When the initial uptake of HfCl4 after the inhibitor 3-hexyne (100 Pa; a layer with a one-molecule gap in each cell wherever it stays) on pristine Mo(110) compared to a-SiO2 with a surface OH density of 4.1 per nm² (at 10 Pa precursor) is calculated with transition-state theory on optB88-vdW//r²SCAN+rVV10 (no better than guessing on published processes) (remark: r2SCAN+rVV10 missed its lab check on sticking probabilities; first steps on ideal surfaces, not a film's selectivity; one patch of a glass that a learned potential made; the slab has a lower form; this approach missed its lab check on selectivity; uptake on Mo(110) is rough), the lg of the substrate-to-substrate uptake rate ratio, Mo(110) divided by SiO2, T = 150 °C is -2.7 and the lg of the substrate-to-substrate uptake rate ratio, Mo(110) divided by SiO2, T = 250 °C is -2.9.
We ran RPBE on Si substituting for Ti at the (131) twin boundary in C54 TiSi2 (one antisite atom per 0.73 nm², with a the shortest axis and c the longest) (remark: not checked against measurements) and found that its E_seg(free surface) − E_seg(interface) per antisite atom in the Rice-Wang model, with E_seg negative if bound and the most stable site on either fracture surface is -1.74 eV.
When an H atom (of a hydroxyl; nearest O at 0.969 and 2.32 Å; its O has Ga at 2.15 Å (which has 5 O), In at 2.19 Å (6 O), In at 2.27 Å (3 O)) at interstitial H (charge -1; as a hydroxyl; nearest metals In at 2.6 Å, Ga at 2.6 Å, In at 2.6 Å, Ga at 2.9 Å and Ga at 3.3 Å) in amorphous indium gallium zinc oxide with an atomic ratio of In:Ga:Zn = 1:2:1 is calculated with DFT-r2SCAN (remark: such values missed their lab check, which had only other elements; a learned potential made the glass; metals trap two of the electrons, and in HSE06 such forms are almost never as stable as charge +1; includes a lasting rearrangement of the glass), the ²H C_Q is 0.288 MHz and the EFG tensor asymmetry is 0.01.
When the gas-phase dissociation AlH2(SMe)⁻ → AlH2⁻ + SMe is calculated with ωB97M-V//ωB97X-D3(BJ) (remark: not checked against measurements), the dissociation energy at 0 K is 3.11 eV.
We ran scalar-relativistic Hartree-Fock on an isolated pair of neutral F and Ga atoms (lowest electronic state found, relative to the separate atoms) (remark: not checked against measurements) and found that its interaction energy at a separation of 0.45 Å is 751.4 eV, its interaction energy at a separation of 0.5 Å is 547.5 eV, its interaction energy at a separation of 0.6 Å is 308.3 eV, its interaction energy at a separation of 0.7 Å is 184.5 eV, its interaction energy at a separation of 0.8 Å is 114.3 eV and its interaction energy at a separation of 0.9 Å is 67.89 eV.
When a Ge•(Si₂Ge) dangling bond near the relaxed Si0.5Ge0.5(001)/SiO2 boundary (0.5 Å from interface 2 on the Si0.5Ge0.5 side) is calculated with TASK (remark: one site in one model; the same calculation in HSE06 failed its lab check on Si and SiC), the effective correlation energy U_eff at charge state 0 is 0.84 eV.
When the etch step (*O)3Si(CH3) + HCl(g) → (*O)3SiCl + CH4(g) (HCl replacing CH3) on hydroxylated α-cristobalite SiO2(101) (4.9 OH/nm², single silanols) (1.63 nm² surface cell) is calculated with RPBE//r²SCAN+rVV10 (remark: not checked against measurements), the adsorption energy of the pre-reaction complex (negative if exothermic) is -0.07 eV, the ΔE (separated reactants → separated products) is -0.85 eV, the ΔE_rxn (separated reactants → separated products, best site found) is -0.91 eV, the energy of the adsorbed products relative to the separated reactants is -0.77 eV and the E_des of the gaseous product is -0.08 eV.
When a surface F atom (bonded to Si; level with the adsorbate-free surface's top heavy atom) beside reacted GaMe3 (split into C2H6Ga (on Si) and CH3 (on Si)) on Si(100)-(2×1) with two F atoms per dimer, one at each end (adsorbed at a surface density of 0.85 × 10¹⁴ per cm²) is calculated with r²SCAN+rVV10 (remark: other products may be lower), the d(F–Si) is 1.63 Å.